Calculated properties

PBEsol run on Mg substituting for Ti at the coincidence interface of C54 TiSi2(001) with Si-terminated 3C-SiC(111), one solute atom per 0.59 nm², matched at 3:7 surface cells, rotated by 10.7°, SiC strained by 1.6% and 1%, with a the shortest axis and c the longest (remark: not checked against measurements; an idealized interface, with no sites tried inside the SiC) finished: energy change on moving the solute from a substitutional site in bulk TiSi₂ to the most stable segregation site = -1.20 eV